Computed values

- lunar caustic phase II: r2SCAN+rVV10 net magnetic moment μ 0.00 Bohr magnetons per atom
- barium bismuth aluminum oxide Ba2BiAlO6 (Fm-3m), (311) surface: r2SCAN+rVV10 (remark: may be polar) E_surf 1.14 J m-2
- Al2SnO5 (Cmcm): DFT-r2SCAN net magnetic moment μ 0.00 Bohr magnetons per atom
- orthorhombic barium diiodide: DFT-HSE06 net magnetic moment μ 0.00 Bohr magnetons per atom
- cesium silver yttrium fluoride Cs2AgYF6 (Fm-3m): r2SCAN+rVV10 electron effective mass for density of states calculations 0.52 m0, m*_DOS,h 21.24 m0, closest approach in energy of the next band to the lowest conduction band in the vicinity of the CBM 2.11 eV, lightest principal electron mass 0.53 m0, effective electron mass mn* in the direction of largest mass 0.53 m0, energy separation between the CBM and the opposite-spin conduction band edge 0.00 eV
- 27H-carborundum: DFT-r2SCAN bulk elastic modulus 226 GPa [lab value: SiC (phase not stated): bulk modulus 230.2 GPa (Birch-Murnaghan fit to 68.4 GPa with K0' = 4, diamond anvil cell compression)]
- ScHfCuAl3 intermetallic (R3m): DFT-r2SCAN current spin polarisation (positive for majority spin) -24 %, ħω_p (minimum over directions) 4.11 eV, largest principal plasma frequency 4.24 eV, ρ × λ 13.2 10⁻¹⁶ Ω m², ρλ along the best axis 12.7 10⁻¹⁶ Ω m², ρ × λ (worst-case axis) 13.4 10⁻¹⁶ Ω m²
- potassium zinc antimonide K2Zn3Sb3 (P6_3/mcm): r2SCAN+rVV10 net magnetic moment μ 0.00 Bohr magnetons per atom
- magnesium cadmium vanadium fluoride Mg3CdV4F16 (Cmmm): r2SCAN+U modulus of elasticity in shear 36 GPa, Young's modulus E 96 GPa
- Ru2SnTe (Pmn21), (011) surface: RPBE H adsorption energy (RPBE) -0.29 eV
- Sc4SiON2 (P6_3/mmc): DFT-r2SCAN density 4.01 g/cc, cohesive energy (E_coh) 6.21 eV per atom, density of states at the Fermi energy 0.283 per eV per atom
- NiCuZnGa intermetallic (F-43m), (110) surface, slab: large: RPBE H adsorption energy (RPBE) -0.13 eV, S adsorption energy (RPBE) -1.09 eV, difference in energy of adsorption (H minus S) at the GGA-RPBE level 0.96 eV
- CaY2HfSe6 (C2/m): r2SCANh formation energy -2.07 eV per atom
- Tl2SnB6O12 (R-3), (0001) surface: DD-RSH-CAM, as a correction to r2SCAN EA (DD-RSH-CAM) 0.00 eV
- Cd7Te6S (R3m): DFT-r2SCAN net magnetic moment μ 0.00 Bohr magnetons per atom
- Chevrel-phase KMo6S8, (10-11) surface: DFT-r2SCAN r²SCAN adsorption energy E_ads of molecularly adsorbed H2 -0.32 eV